Simulation summary

| Formula | Theory | Calculated largest Eg near the Fermi energy [eV] | Calculated energy gap between occupied and unoccupied states [eV] | measured |
|---|---|---|---|---|
| rock-salt burnt lime | GW (G₀W₀@PBEsol) | 5.877 | 5.877 | band gap = 6.9 eV (rocksalt) |